DFT results

| formula | space group | case | theory | remark | highest optical phonon frequency at Γ [cm-1] |
|---|---|---|---|---|---|
| HfPd2In | P4/mmm | - | PET-OMat-S (machine-learned potential) | without LO-TO splitting | 150 |
| ScSbSTe2 | Cm | - | PET-MAD-S 1.6 (machine-learned potential) | without LO-TO splitting | 281 |
| Na2Nb2SeS5 | Cm | - | SevenNet-0 (machine-learned potential) | without LO-TO splitting | 322 |
| Bi2Zn2KCs | P-3m1 | - | PET-OMat-S (machine-learned potential) | without LO-TO splitting | 152 |
| CH3Cl | P21/c | pressure: 4 GPa | rev-vdW-DF2 | without LO-TO splitting | 3141 |
| Pb2CaTe2Se | Immm | - | PBEsol | without LO-TO splitting | 181 |
| SnMn3Ge2 | P6/mmm | - | LDA | without LO-TO splitting | 328 |
| rhenium trioxide (ReO3) | P6/mmm | same cell size and shape as WO3 | MACE-MPA-0 (machine-learned potential) | without LO-TO splitting | 835 |